| compound | space group | case | functional | remark | result |
|---|---|---|---|---|---|
| Al$_3$AsPSb | C222$_1$, No. 20 | - | DFT-LDA | doubtful | mean electron mass 0.30 electron masses |
| CuMg$_5$ | P$\bar{6}$2m, No. 189 | (10$\bar{1}$0) slab, 13.8 Å film | DFT (PBEsol) | - | surface energy 0.88 J/m² |
| B$_2$C$_8$HgN$_8$ | P$\bar{3}$m1, No. 164 | - | rVV10 | - | volume 16.6 Å³ per atom |
| Rh$_7$W | Fm$\bar{3}$m, No. 225 | point defect W$_{\mathrm{Rh}}$[0] (next to 12 Rh), 32-atom cell, Rh-rich | r2SCAN meta-GGA | doubtful | defect formation energy -0.25 eV |
| Au$_3$GaMg$_4$ | P4/mmm, No. 123 | (110) slab, 4.6 Å film | DFT-LDA | doubtful: it includes the strain energy of another functional's geometry | surface energy 1.16 J/m² |
| FePdTe$_2$ | P$\bar{3}$m1, No. 164 | (10$\bar{1}$0) slab, 10.3 Å film | r2SCAN meta-GGA | - | net moment 0.79 μB per atom |
| S$_4$Se$_2$TaW$_2$ | Cm, No. 8 | - | r²SCAN+D3(BJ) | - | mean distance from Se to its 3 nearest neighbours 2.557 Å |
| Mg$_5$Rh$_6$V | Cmmm, No. 65 | (010) slab, 19.4 Å film | N12 | - | surface energy 1.58 J/m² |
| Dion–Jacobson phase CsNb$_3$O$_{10}$Sr$_2$ | - | point defect Ir$_{\mathrm{Nb}}$ (6-fold site), 1 in 6 | HSE06 hybrid DFT | doubtful: it includes the strain energy of another functional's geometry | substitution energy 7.74 eV |
| TiFe2Rh | - | (110) film, about 8 Å thick, with Mn for the outermost Fe | DFT (PBEsol) | doubtful | density of states within about 0.2 eV of the Fermi level 0.933 states/eV per atom; spin polarisation near the Fermi level -36.18 %; largest spin moment on one atom 3.398 μB |
| rubidium iodate | Pmn2$_1$, No. 31 | - | DFT-LDA | doubtful: it includes the strain energy of another functional's geometry | energy of formation -1.12 eV per atom |
| Ba$_2$Mg$_2$OSb$_2$ | P6$_3$/mmc, No. 194 | point defect v$_{\mathrm{Sb}}$[0], 42-atom cell | DFT (PBEsol) | doubtful | net spin moment of the cell 0.334 μB; largest spin moment on one atom 0.008 μB |
| ordered Cd$_{0.5}$Hg$_{0.5}$Te | P3m1, No. 156 | point defect Cd$_{\mathrm{Te}}$[0] (site 6 of 6), 36-atom cell, from the pure elements | r2SCAN meta-GGA | - | defect formation energy 2.09 eV |
| CdSe$_2$TeZn$_2$ | P3m1, No. 156 | (11$\bar{2}$0) slab, 6.3 Å film | r²SCAN+rVV10 | - | electron affinity 3.66 eV |
| GeNbTa | Pnma, No. 62 | point defect Si$_{\mathrm{Ge}}$, 1 in 8 | HSE06 hybrid DFT | - | density of states within about 0.4 eV of the Fermi level 0.294 states/eV per atom |
| AgMoPt$_2$ | P4/mmm, No. 123 | point defect Ag$_{\mathrm{Mo}}$[0], 32-atom cell, from the pure elements | SevenNet-0 (machine-learned potential) | - | defect formation energy 1.53 eV |